Task: estimate the r2SCAN + Boltzmann transport result for MnP-type PdSi in Pnma (remark: this method missed its lab check).
Answer: a-axis phonon-limited resistivity at 373 K 15.8 μΩ cm, b-axis phonon-limited resistivity at 373 K 22.1 μΩ cm, phonon-limited electrical resistivity along c at 373 K 21.0 μΩ cm and phonon-limited electrical resistivity at 373 K, averaged over directions 19.2 μΩ cm

Task: estimate the PBEsol + Boltzmann transport result for ZrNi2Al5 in I4/mmm (remark: the same calculation in r2SCAN missed its lab check).
Answer: a-axis phonon-limited resistivity at 373 K 14.5 μΩ cm, phonon-limited electrical resistivity along c at 373 K 33.0 μΩ cm and phonon-limited electrical resistivity at 373 K, averaged over directions 17.8 μΩ cm

Q: What does RPBE + Boltzmann transport give for ZrSi2-type LuGe2 (remark: the same calculation in r2SCAN missed its lab check)?
A: The a-axis phonon-limited resistivity at 373 K is 30.9 μΩ cm, the b-axis phonon-limited resistivity at 373 K is 48.8 μΩ cm, the phonon-limited electrical resistivity along c at 373 K is 21.2 μΩ cm and the phonon-limited electrical resistivity at 373 K, averaged over directions is 30.0 μΩ cm.

Task: estimate the r2SCAN + Boltzmann transport result for hcp calcium in No. 194.
Answer: a-axis phonon-limited resistivity at 373 K 10.4 μΩ cm, phonon-limited electrical resistivity along c at 373 K 8.37 μΩ cm and phonon-limited electrical resistivity at 373 K, averaged over directions 9.62 μΩ cm

Task: estimate the r2SCAN + Boltzmann transport result for TiAl3-type HfGa3 (remark: this method missed its lab check).
Answer: a-axis phonon-limited resistivity at 373 K 14.2 μΩ cm, phonon-limited electrical resistivity along c at 373 K 15.8 μΩ cm and phonon-limited electrical resistivity at 373 K, averaged over directions 14.7 μΩ cm

Task: estimate the r2SCAN + spin-orbit coupling + Boltzmann transport result for ditantalum nitride (Ta2N) in No. 164 (remark: the same calculation in r2SCAN missed its lab check).
Answer: a-axis phonon-limited resistivity at 373 K 32.4 μΩ cm, phonon-limited electrical resistivity along c at 373 K 17.7 μΩ cm and phonon-limited electrical resistivity at 373 K, averaged over directions 25.4 μΩ cm

Q: What does PBEsol + Boltzmann transport give for B19 MoPt (remark: the same calculation in r2SCAN missed its lab check)?
A: The a-axis phonon-limited resistivity at 373 K is 22.6 μΩ cm, the b-axis phonon-limited resistivity at 373 K is 20.4 μΩ cm, the phonon-limited electrical resistivity along c at 373 K is 44.6 μΩ cm and the phonon-limited electrical resistivity at 373 K, averaged over directions is 25.9 μΩ cm.

Task: estimate the RPBE + Boltzmann transport result for AlB2-type TaB2 in P6/mmm (remark: the same calculation in r2SCAN missed its lab check).
Answer: a-axis phonon-limited resistivity at 373 K 15.9 μΩ cm, phonon-limited electrical resistivity along c at 373 K 15.7 μΩ cm and phonon-limited electrical resistivity at 373 K, averaged over directions 15.8 μΩ cm